Simulation summary

Calculations on the initial uptake of HfI4 after the inhibitor acetylacetone (enol) (100 Pa; a layer with a one-molecule gap in each cell wherever it stays) on clean (111) surface of copper in comparison with amorphous SiO2 bearing 4.1 OH per square nanometer (precursor partial pressure 10 Pa) with transition-state theory on r2SCAN+rVV10 (no better than guessing on published processes) (remark: this method missed its lab check on sticking probabilities; first steps on ideal surfaces, not a film's selectivity; one patch of a glass that a learned potential made; the reference surface relaxed to a lower form; the slab has a lower form; this approach missed its lab check on selectivity; uptake on Cu(111) may be too high) yield a log10 of the Cu(111)/SiO2 uptake rate ratio at 150 °C of 0.0, a log10 of the Cu(111)/SiO2 uptake rate ratio at 250 °C of 0.0 and a log10 of the Cu(111)/SiO2 uptake rate ratio at 350 °C of 0.0.